Simulation summary

RPBE at r²SCAN's lattice gives a pair made of a C substitutional on O and a La substitutional on Zr in monoclinic zirconia (net charge +3, oxygen site of coordination number 3, defect symmetry C1) (remark: the structure may be metastable in r2SCAN) an average C–O bond length over 2 bonds to the defect C of 1.320 Å.

RPBE at r²SCAN's lattice gives Al on Zr's site next to C on O's site in HfZrO4 (Pc) (polar orthorhombic phase, Hf and Zr in alternate (001) planes, charge +3, at a 3-fold site of O, C1 symmetry) an average C–O bond length over 2 bonds to the defect C of 1.308 Å and an average Al–O bond length over 3 bonds to the defect Al of 1.840 Å.